{"compound": "bare Cu(111) surface", "system": "bis(cyclopentadienyl)ruthenium adsorbed on a full inhibitor layer of 3-hexyne (bound by hexyne → C6H9* + ½ H2; 2.7 per nm²), surface cell area 1.48 nm², p = 10 Pa", "method": "transition-state theory on optB88-vdW//r2SCAN+rVV10", "remark": "not checked against measurements; with estimated vibrations", "base-10 logarithm of the equilibrium fractional coverage of the intact adsorbate at 250 °C, without reactions": -6.5}